Calculated properties

formula & case & functional & remark & result \\
\hline
Ga_As centre near the interface of HfO2-capped GaAs(110) & 1.1 Å into the GaAs from interface 1, the upper (110) face of GaAs against HfO2, site bonded to 3 Ga + 1 Hf & HSE06 & one site in one model; this method missed its lab check & isotropic HFCC (69Ga) of the atom with the largest spin population, charge state -1 383.7 MHz \\
Ga_As near the Al2O3/As-terminated GaAs(001) interface & 1.5 Å into the GaAs from interface 2, the lower As-terminated (001) face of GaAs against Al2O3, at a site bonded to 1 Al + 1 As + 2 Ga & HSE06 & one site in one model; this method missed its lab check & isotropic HFCC (69Ga) of the atom with the largest spin population, charge state +1 -130.4 MHz \\